First-principles data

formula & symmetry & case & experiment & theory & remark & result \\
\hline
TaV$_2$Mn$_3$Sn$_2$ & Amm2, No. 38 & - & - & DFT (PBEsol) & - & magnetic moment per atom 0.59 μB/atom \\
ordered Sn$_{0.25}$Si$_{0.25}$Ge$_{0.5}$ & P$\bar{4}$m2, No. 115 & - & - & MACE-MPA-0 (machine-learned potential) & - & cell volume per atom 25.0 Å³ per atom \\
In$_4$N$_3$P & P$\bar{4}$3m, No. 215 & Si-for-P substitution ($\mathrm{Si_{P}}$), site fraction 1/4 & - & DFT (PBEsol) & - & substitution energy 2.35 eV \\
Cs$_2$SnICl$_5$ & I4mm, No. 107 & - & - & DFT (PBE) & - & m$_e$* 0.57 m0 \\
rutile VO2 & P42/mnm & (100) surface, 11.5 Å film & VO2 (P21/c): work function 4.81 eV & revPBE & - & vacuum work function 5.70 eV \\
NaCl-type lithium bromide & - & (0 0 1)-oriented surface, 16.2-Å-thick slab & - & HSE06@PBE & - & ionization energy 7.36 eV \\
Bi$_3$SbTe$_6$ & Cm, No. 8 & two-dimensional crystal, 1L nanosheet & - & HSE06@PBE & - & electron affinity 4.16 eV \\
titanium dioxide (anatase) & - & (1 1 0)-oriented surface, 5.4-Å-thick slab & TiO2 (anatase, I41/amd): mean surface energy 0.7 J/m² & PET-OMat-S (machine-learned potential) & - & surface energy γ 0.90 J/m² \\
potassium tetrafluorogallate & I$\bar{4}$m2, No. 119 & (1 0 0)-oriented surface, 7.4-Å-thick slab & - & LAK & - & electron affinity 3.27 eV \\
tetragonal perovskite SRO & I4/mcm, No. 140 & - & - & DFT (r2SCAN) & doubtful: it includes the strain energy of another functional's geometry & E$_{form}$ -2.04 eV/atom \\
In2PSb & R3m & - & - & revPBE+D3(BJ) & - & density of states within about 0.2 eV of the Fermi energy 0.050 states/eV per atom \\
Ba$_5$SrO$_6$ & C2/m, No. 12 & neutral Ba vacancy ($\mathrm{V_{Ba}}$) (site 1 of 3), relative to the pure elements, supercell of 24 atoms & - & SCAN & doubtful: it includes the strain energy of another functional's geometry & E$_{form}$ 7.11 eV \\